{"compound": "amorphous In-Ga-Zn oxide (In:Ga:Zn = 1:1:2)", "system": "hydroxyl's O at interstitial H (charge +1)", "method": "r²SCAN with a full core hole", "remark": "such values missed their lab check; a learned potential made the glass; some sites include a lasting rearrangement of the glass", "average shift in the center of gravity of the O K-edge absorption relative to the same atom without the defect (3 sites with 1 In and 1 Ga nearest neighbors) [eV]": 0.84, "shift of the O K-edge absorption centroid relative to the same atom without the defect, mean over the 3 sites bonded to 1 In, 1 Ga and 1 Zn [eV]": 1.03, "average shift in the center of gravity of the O K-edge absorption relative to the same atom without the defect (9 sites with 1 In and 2 Zn nearest neighbors) [eV]": 0.86, "O K-edge XANES centre-of-gravity shift relative to the defect-free host at the same atom, averaged over the 3 sites coordinated by 3 Zn [eV]": 0.91}
{"compound": "amorphous InZnO_x (In/Zn = 5/1)", "system": "O atom (of those within 4 Å) whose 1s level changes most at an O vacancy (charge +2)", "method": "LAK with a full core hole on r²SCAN geometries", "remark": "such values missed their lab check; a learned potential made the glass; some sites aren't minima in HSE06; some sites include a lasting rearrangement of the glass", "average shift in the center of gravity of the O K-edge absorption relative to the same atom without the defect (8 sites with 3 In and 1 Zn nearest neighbors) [eV]": -0.18, "O K-edge XANES centre-of-gravity shift relative to the defect-free host at the same atom, averaged over the 13 sites coordinated by 4 In [eV]": -0.17}
{"compound": "amorphous phase of In-Ga-Zn-O with 3:2:1 cation stoichiometry", "system": "O atom (of those within 4 Å) whose 1s level changes most at an O vacancy (charge +2)", "method": "LAK with a full core hole on r²SCAN geometries", "remark": "such values missed their lab check; a learned potential made the glass; some sites aren't minima in HSE06; some sites include a lasting rearrangement of the glass", "mean O K-edge XAS centroid shift over 36 sites, relative to the same atom in the defect-free structure [eV]": -0.09, "O K-edge absorption centroid shift relative to the same atom without the defect, minimum over 36 sites [eV]": -0.52, "defect-induced shift of the O K-edge XAS centroid for the same atom (highest of 36 sites) [eV]": 0.43, "SD (1σ) of the shift in O K-edge XANES centroid energy over 36 sites [eV]": 0.22, "average shift in the center of gravity of the O K-edge absorption relative to the same atom without the defect (4 sites with 2 In and 1 Ga nearest neighbors) [eV]": -0.04, "shift of the O K-edge absorption centroid relative to the same atom without the defect, mean over the 5 sites bonded to 2 In, 1 Ga and 1 Zn [eV]": -0.10}
{"compound": "amorphous InGaO_x (In/Ga = 1/1)", "system": "O atom (of those within 4 Å) whose 1s level changes most at an O vacancy (charge +2)", "method": "r²SCAN with a full core hole", "remark": "such values missed their lab check; a learned potential made the glass; some sites aren't minima in HSE06; some sites include a lasting rearrangement of the glass", "O K-edge XANES centre-of-gravity shift relative to the defect-free host at the same atom, averaged over the 3 sites coordinated by 3 In [eV]": -0.03, "average shift in the center of gravity of the O K-edge absorption relative to the same atom without the defect (9 sites with 3 In and 1 Ga nearest neighbors) [eV]": -0.11, "O K-edge XANES centre-of-gravity shift relative to the defect-free host at the same atom, averaged over the 3 sites coordinated by 4 In [eV]": -0.12, "average shift in the center of gravity of the O K-edge absorption relative to the same atom without the defect (9 sites with 1 In and 2 Ga nearest neighbors) [eV]": 0.06}